Calculated properties

At the r²SCAN+rVV10 level, RbAg3Br6 (space group P1) shows a ħω_p of 0.67 eV, an rms band velocity at the Fermi level of 2.03 ×10⁵ m/s, a bulk resistivity × electron mean free path of 254 ×10⁻¹⁶ Ω m², a lowest plasma frequency ω$_p$ of 0.39 eV, a largest intraband plasma frequency of 0.98 eV and a best-axis ρλ of 137 ×10⁻¹⁶ Ω m².

According to r2SCAN, NpRu2Si2 (space group I4/mmm) has a ħω_p of 3.48 eV, an rms band velocity at the Fermi level of 3.85 ×10⁵ m/s, a bulk resistivity × electron mean free path of 17.2 ×10⁻¹⁶ Ω m², a lowest plasma frequency ω$_p$ of 2.78 eV, a largest intraband plasma frequency of 4.57 eV and a best-axis ρλ of 10.6 ×10⁻¹⁶ Ω m².

At the r2SCAN level, tetragonal YPt$_2$In$_7$ (space group I4/mmm, no. 139) shows a ħω_p of 5.55 eV, an rms band velocity at the Fermi level of 8.58 ×10⁵ m/s, a bulk resistivity × electron mean free path of 14.2 ×10⁻¹⁶ Ω m², a lowest plasma frequency ω$_p$ of 4.38 eV, a largest intraband plasma frequency of 6.05 eV and a best-axis ρλ of 11.9 ×10⁻¹⁶ Ω m².

According to r2SCAN, Sr3Cu8Sn4 (space group P63mc) has a ħω_p of 2.06 eV, an rms band velocity at the Fermi level of 3.02 ×10⁵ m/s, a bulk resistivity × electron mean free path of 38.9 ×10⁻¹⁶ Ω m², a lowest plasma frequency ω$_p$ of 1.89 eV, a largest intraband plasma frequency of 2.13 eV and a best-axis ρλ of 37.5 ×10⁻¹⁶ Ω m².

At the r2SCAN level, NiIr5 (space group Amm2) shows a ħω_p of 5.07 eV, an rms band velocity at the Fermi level of 3.59 ×10⁵ m/s, a bulk resistivity × electron mean free path of 7.76 ×10⁻¹⁶ Ω m², a lowest plasma frequency ω$_p$ of 3.83 eV, a largest intraband plasma frequency of 6.27 eV and a best-axis ρλ of 5.45 ×10⁻¹⁶ Ω m².

At the r2SCAN level, SmAuPb (space group P63/mmc) shows a ħω_p of 2.80 eV, an rms band velocity at the Fermi level of 4.15 ×10⁵ m/s, a bulk resistivity × electron mean free path of 29.9 ×10⁻¹⁶ Ω m², a lowest plasma frequency ω$_p$ of 2.05 eV, a largest intraband plasma frequency of 3.11 eV and a best-axis ρλ of 25.6 ×10⁻¹⁶ Ω m².

At the r2SCAN level, ScCo6P4 (space group P-6m2) shows a ħω_p of 0.39 eV, an rms band velocity at the Fermi level of 1.35 ×10⁵ m/s, a bulk resistivity × electron mean free path of 460 ×10⁻¹⁶ Ω m², a lowest plasma frequency ω$_p$ of 0.31 eV, a largest intraband plasma frequency of 0.43 eV and a best-axis ρλ of 380 ×10⁻¹⁶ Ω m².

According to r2SCAN, Mg2Pd3Si2 (space group R3m) has a ħω_p of 5.42 eV, an rms band velocity at the Fermi level of 6.78 ×10⁵ m/s, a bulk resistivity × electron mean free path of 12.5 ×10⁻¹⁶ Ω m², a lowest plasma frequency ω$_p$ of 4.71 eV, a largest intraband plasma frequency of 5.75 eV and a best-axis ρλ of 11.6 ×10⁻¹⁶ Ω m².